{"compound": "ordered InSb0.75As0.25", "space_group": "#156", "method": "PBE", "computed bandgap [eV]": 0.00}
{"compound": "Nb2AsP", "space_group": "Cm", "system": "-4.5% uniaxial strain along [100], other dimensions held", "method": "r2SCAN", "computed bandgap [eV]": 0.00}